Computed values

1. MgTa5C6 (space group C2/m, No. 12): r²SCAN computed band gap 0.00 eV